DFT results

Experimentally, TiO2 (phase not stated) has a density of 4.28 g/cm³ (300 K) and a cohesive energy of 436 kcal/mol (298 K). DFT (r2SCAN) predicts that orthorhombic TiO$_{2}$ [Cmmm, orthorhombic] has a mass per unit volume of 3.71 g/cm3, a ΔE vs. competing phases of 106 meV per atom and a cohesive energy E$_{c}$ of 6.68 eV/atom.

HSE06+D3 predicts that NaInS2 [R-3m] has a magnetic moment of 0.0 Bohr magnetons per atom.

DFT (r2SCAN) gives La2AcNpO8 [C2/c] a magnetic moment of 0.0 Bohr magnetons per atom.

r2SCAN+rVV10 gives hexagonal Cs$_{3}$Li$_{2}$SnAs$_{3}$ [P$\bar{6}$2m, hexagonal] a mass per unit volume of 4.24 g/cm3, a ΔE vs. competing phases of 43 meV per atom and a cohesive energy E$_{c}$ of 2.65 eV/atom.

DFT (r2SCAN) predicts that orthorhombic SiCl$_{2}$ [Pnma, orthorhombic] has a calculated Kane parameter E$_{p}$ for the transition across the lowest direct bandgap of 2.28 eV.

hybrid DFT (HSE06) gives tetragonal BeAl$_{2}$S$_{4}$ [I$\bar{4}$, tetragonal] (remark: without LO-TO splitting) a top zone-centre optical mode of 552 1/cm.

r2SCAN+rVV10 gives NaBa3SnSb [Pmn21] a volume per atom of 40 Å^3/atom.

DFT (r2SCAN) predicts that cubic BaBeSn$_{3}$ [Pm$\bar{3}$m, cubic] has an integrated solar absorptance A$_{sol}$ of an optically flat surface of 24 %, a localized surface plasmon resonance quality factor −ε$_{1}$/ε$_{2}$ at 532 nm of 1.23, a R(532 nm) of 73 %, a daylight transmittance at a film thickness of 10 nm of 25 % and a polarised reflectance contrast ΔR at 532 nm of 0 points.

DFT (r2SCAN) gives tetragonal Nb$_{3}$Ga$_{2}$ [P4/mbm, tetragonal] a width of the spectral range with hyperbolic behavior of 0.00 eV, a lightness L* of 76, a lowest principal plasma energy of 3.13 eV and a localized surface plasmon resonance quality factor −ε$_{1}$/ε$_{2}$ at 633 nm of 0.00.

r2SCAN, of the electrons alone, at long wavelengths gives monoclinic Na$_{4}$B$_{2}$O$_{5}$ [C2/c, monoclinic] a refraction index of 1.534 and a linear birefringence of 0.053.

DFT (PBEsol) gives YCu2Be2Al [Cmmm] a volume per atom of 14 Å^3/atom.

DFT (r2SCAN) gives orthorhombic KGeSiH [Pmn2$_{1}$, orthorhombic] a mass per unit volume of 2.75 g/cm3 and a cohesive energy E$_{c}$ of 3.11 eV/atom.

DFT (r2SCAN) gives rhombohedral Li$_{2}$ZnMo$_{2}$N$_{4}$ [R$\bar{3}$m, rhombohedral] a formation energy of -0.6 eV/atom.

DFT (r2SCAN) gives Ru3P2 [Pn-3m] a mass per unit volume of 7.70 g/cm3, a ΔE vs. competing phases of 213 meV per atom, a cohesive energy E$_{c}$ of 5.47 eV/atom and an electronic DOS g(E$_{F}$) of 0.44 per eV per atom.

DFT (r2SCAN) gives Nb2Mo2O11 [C2] an electronic dielectric constant of 5.00.

DFT (r2SCAN) predicts that orthorhombic HfTa$_{2}$B$_{2}$C [Cmmm, orthorhombic] has a mass per unit volume of 13.44 g/cm3, a ΔE vs. competing phases of 81 meV per atom and an electronic DOS g(E$_{F}$) of 0.20 per eV per atom.

hybrid DFT (HSE06) gives Li2CaTa2O7 [I4/mmm] a volume per atom of 12 Å^3/atom.

DFT (r2SCAN) predicts that hexagonal CaIr$_{3}$B$_{2}$ [P6/mmm, hexagonal] has a volume per atom of 13 Å^3/atom.

hybrid DFT (HSE06) gives As8O4 [I-42m] a calculated smallest valence-to-conduction band separation at the same k-point of 1.86 eV.

DFT (PBEsol) gives monoclinic Li$_{3}$Sc(BO$_{3}$)$_{2}$ [C2, monoclinic] an electronic dielectric constant of 3.21, a lowest zone-center optical phonon frequency of 47 1/cm and a highest phonon frequency at Γ with the non-analytical term correction of 1386 1/cm.

r2SCAN+rVV10 gives monoclinic Ba$_{2}$As$_{3}$P$_{4}$Br [P2$_{1}$/m, monoclinic] a formation energy of -0.9 eV/atom.

r2SCAN+rVV10 predicts that NaTe3 [P4/nmm] has a volume per atom of 32 Å^3/atom.

hybrid DFT (HSE06) predicts that tetragonal Li$_{3}$UO$_{4}$ [I4/mmm, tetragonal] has a highest magnetic moment on any atom of 0.81 Bohr magnetons, a magnetization of 0.00 T and an energy by which FM order is favored over the best competing order of -2 meV per magnetic atom.

DFT (r2SCAN) predicts that tetragonal ordered K$_{0.5}$Li$_{0.5}$F [I$\bar{4}$2d, tetragonal] has a volume per atom of 14 Å^3/atom.

DFT (PBEsol) predicts that Ga6S7 [P3m1] has a formation energy of -0.6 eV/atom.

DFT (r2SCAN) gives cubic Sc$_{2}$RuPt [Fm$\bar{3}$m, cubic] a volume per atom of 17 Å^3/atom.

r2SCAN+rVV10 predicts that monoclinic Ca$_{2}$AcCu$_{3}$O$_{6}$ [C2/m, monoclinic] has a volume per atom of 13 Å^3/atom.

DFT (r2SCAN) predicts that K2LiCaAu [P4/nmm] has a calculated band gap of 0.0 eV.

DFT (r2SCAN) predicts that Pt4Ag4Hg [I4/mmm] has a magnetic moment of 0.0 Bohr magnetons per atom.

Boltzmann equation in PET-MAD, on a structure that the potential relaxed and DFT didn't gives CrVO4-type InPO$_{4}$ (temperature: 300) a Tr(κ$_{L}$)/3 at 300 K (BTE, ML interatomic potential) of 8.29 W/m·K, a lattice thermal conductivity along the most conductive direction at 300 K from the Boltzmann transport equation with a machine-learned potential of 11.26 W/m·K, a lowest directional lattice thermal conductivity at 300 K from the Boltzmann transport equation with a machine-learning interatomic potential of 6.46 W/m·K, a MLIP-based Boltzmann-transport lattice thermal conductivity anisotropy (highest/lowest direction) at 300 K of 1.74, a MLIP-BTE average κ$_{lat}$ at 300 K with no isotope scattering of 8.30 W/m·K and a mean ratio of phonon linewidth to phonon frequency at 300 K from the Boltzmann equation with MLIP force constants of 1.9 %.

DFT (r2SCAN) predicts that cubic LuGa$_{3}$ [Pm$\bar{3}$m, cubic] has a magnetic moment of 0.0 Bohr magnetons per atom.

DFT (r2SCAN) gives tetragonal Mg$_{2}$Pd$_{9}$Pb [I4mm, tetragonal] a magnetic moment of 0.0 Bohr magnetons per atom.